First-principles data

crystal  symmetry  theory  remark  E_mix (ref. SrTiO3 and BaTiO3, both I4/mcm) [meV/atom]
BaSrTi2O6  Fm-3m  PBE  doubtful: the cell and its end members may not have kept one structure  6.651